r²SCAN+rVV10 with HSE06 band edges gives the HfB₂(101̄1) [P6/mmm]/AgLaOS(001) [P4/nmm] contact (remark: this method failed a lab check: a barrier's change between two metals on one substrate) an electron barrier of 1.26 eV and a hole barrier of 1.13 eV.

r²SCAN+rVV10 with HSE06 band edges gives Pm-3m TmAu(100) on I41/amd BaCu2O2(001) (remark: this method failed a lab check: a barrier's change between two metals on one substrate; 4f levels left out) an electron barrier of 0.30 eV and a hole barrier of 2.29 eV.

r²SCAN+rVV10 with HSE06 band edges predicts that the YPd₃(100) [Pm3̄m]/AgScSe₂(0001) [P3̄m1] contact (remark: this method failed a lab check: a barrier's change between two metals on one substrate) has an electron barrier of 1.09 eV and a hole barrier of 0.26 eV.

r²SCAN+rVV10 with HSE06 band edges predicts that the ZrMo₂(110) [Fd3̄m]/AlN(112̄0) [P6₃mc] contact (remark: this method failed a lab check: a barrier's change between two metals on one substrate) has an electron barrier of 2.72 eV and a hole barrier of 2.93 eV.

r²SCAN with HSE06 band edges predicts that an YIn contact to diamond(001) (remark: this method failed its lab check) has an electron barrier of 4.75 eV and a hole barrier of 0.55 eV.

r²SCAN+rVV10 with HSE06 band edges gives the LaCuO₃(112̄0) [R3̄c]/ZnS(110) [F4̄3m] contact (remark: this method failed a lab check: a barrier's change between two metals on one substrate) an electron barrier of 2.95 eV and a hole barrier of 0.45 eV.

r²SCAN with HSE06 band edges predicts that a ZrAl₃ contact to ZnSe(001) (remark: this method failed its lab check) has an electron barrier of 0.66 eV and a hole barrier of 1.63 eV.

r²SCAN with HSE06 band edges gives a V₃Si contact to O-terminated diamond(110) (remark: this method failed its lab check) an electron barrier of 3.26 eV and a hole barrier of 2.03 eV.